Computed values

Ga2Al2N3As (space group Pm, No. 6) / rSCAN / density of states within about 0.2 eV of the Fermi level: 0.051 states/eV per atom
ZrRu3C (space group Pm-3m, No. 221) / PBE / density of states within about 0.2 eV of the Fermi level: 0.311 states/eV per atom
Ir2Cu3Al3 (space group P-6m2, No. 187) / PBE / density of states within about 0.2 eV of the Fermi level: 0.416 states/eV per atom
SnSiTe (space group P4/nmm), +0.8% biaxial strain in the (001) plane / rev-vdW-DF2 / density of states within about 0.2 eV of the Fermi level: 0.452 states/eV per atom / mean in-plane stress, positive in tension: 0.800 GPa
Ge5Si2C3 (space group R3m, No. 160), +1.2% shear strain between [0001] and [11-20] / GFN1-xTB (tight binding) / density of states within about 0.2 eV of the Fermi level: 0.102 states/eV per atom / energy relative to the unstrained cell: -1.945 meV/atom / shear stress: -0.684 GPa
NbWS2Se2 (space group P-6m2, No. 187) / rVV10 / density of states within about 0.2 eV of the Fermi level: 0.487 states/eV per atom
chromium nitride (space group P-6m2, No. 187) / r2SCAN+rVV10 / density of states within about 0.2 eV of the Fermi level: 0.659 states/eV per atom / mean Fermi velocity: 3.503 10⁵ m/s
CoNi3GeSi3 (space group Pm, No. 6), +1% biaxial strain in the (001) plane / r2SCAN (remark: doubtful: the average over energy may be far from the value at the Fermi level itself, and can even change the other way) / density of states within about 0.2 eV of the Fermi level: 0.266 states/eV per atom
MnCoPd3Fe3 (space group P-4m2, No. 115) / LDA / density of states within about 0.2 eV of the Fermi level: 0.880 states/eV per atom / spin polarisation near the Fermi level: -49.86 % / largest spin moment on one atom: 3.447 μB
PbGe2SnTe5 (space group P3m1), +2% biaxial strain in the (0001) plane, other dimensions held / revPBE (remark: doubtful) / density of states within about 0.2 eV of the Fermi level: 0.459 states/eV per atom
HfTiN (space group Cmmm, No. 65) / optB88-vdW / density of states within about 0.2 eV of the Fermi level: 0.456 states/eV per atom
TaMoSe2Te2 (space group P3m1, No. 156), +2.4% biaxial strain in the (0001) plane, other dimensions held / LDA / density of states within about 0.2 eV of the Fermi level: 0.521 states/eV per atom / energy relative to the unstrained cell: 15.21 meV/atom / mean in-plane stress, positive in tension: 4.400 GPa